{"compound": "AuY3S6", "space_group": "P-1, triclinic", "method": "r2SCAN meta-GGA", "bulk modulus [GPa]": 72}
{"compound": "C3H14F5N", "space_group": "P-1, triclinic", "method": "HSE06 hybrid DFT", "calculated minimum vertical gap between the valence and conduction bands [eV]": 9.76, "calculated band gap in the presence of spin-orbit coupling [eV]": 9.76}
{"compound": "Mg2Al5", "space_group": "C2/c", "method": "r2SCAN meta-GGA", "mean Bader effective charge Q_B of Mg [e]": 1.51, "mean Bader effective charge Q_B of Al [e]": -0.60}
{"compound": "needle-like strontium hafnium selenide", "method": "r²SCAN+rVV10 shifted to the HSE06 gap", "calculated excess of the optical onset over the energy gap [eV]": 0.93, "lowest photon energy with direct absorption coefficient α_dir ≥ 10 μm⁻¹ [eV]": 2.84, "absorption coefficient at 589 nm from direct transitions [per μm]": 2.3, "limiting efficiency of a 0.5-micrometre-thick solar cell based on the direct absorption spectrum [%]": 13.8}